{"compound": "NiAs-type CrTe", "space_group": "P63/mmc", "system": "(11-20) surface, 8.1 Å film", "method": "PBEsol", "magnetic moment [μB per atom]": 1.81}
{"compound": "Ba₂MgInSiGe", "space_group": "Cm", "method": "PBEsol", "volume [Å³ per atom]": 29.9}